PBE run on ordered Hf0.4Zr0.6O2 in R-3m, +3% biaxial strain in the (11-20) plane, other dimensions held finished: average electron effective mass = 0.99 m0
r2SCAN run on ordered Ba0.5Ca0.5SnO3 in P4/mmm, on the lattice of BaPbSn2O6 finished: average electron effective mass = 0.21 m0
optB88-vdW run on tetragonal perovskite sodium tantalum oxide finished: average electron effective mass = 0.43 m0
revPBE+D3(BJ) run on ordered Sn0.25Ge0.25Si0.5O2 in Pm, at 7.5 GPa finished: average electron effective mass = 0.34 m0
GFN1-xTB (tight binding) run on AlB3N4 in Pm finished: average electron effective mass = 0.59 m0
AM05 run on ordered Cd0.5Hg0.5S in Cm, +1% uniaxial strain along [100] finished: average electron effective mass = 0.06 m0
PBE run on scheelite calcium tungsten oxide, at 6 GPa finished: average electron effective mass = 3.50 m0
r2SCAN run on LaSc2S4Br in P4/mmm finished: average electron effective mass = 0.74 m0